When orthorhombic Mg₂Hf₃ZrIn₂ (Fmmm, orthorhombic) is calculated with MS0, the near-Fermi-level density of states (DOS, window half-width ≈ 0.4 eV) is 0.788 states/eV per atom.